{"compound": "Al4BiSb3", "space_group": "Pmn21", "system": "(120) surface", "method": "r2SCAN+rVV10", "surface energy [J/m²]": 0.64}
{"compound": "CaSeO3", "space_group": "P21/c", "method": "r2SCANh", "formation energy [eV per atom]": -2.04}
{"compound": "Al4MgB2O10", "space_group": "P21/c, No. 14", "method": "DFT-HSE06", "theoretical band gap [eV]": 8.06}
{"compound": "ordered La3AsTe1.5Se0.5", "space_group": "C2/m, No. 12", "method": "r2SCAN+rVV10", "elongation of the equilibrium shape": 1.02, "flatness of the equilibrium shape": 1.03, "mean surface energy of the equilibrium shape [J/m²]": 0.69, "formation energy of a 5 nm particle [eV per atom]": -1.759, "sphericity of the equilibrium shape": 0.81}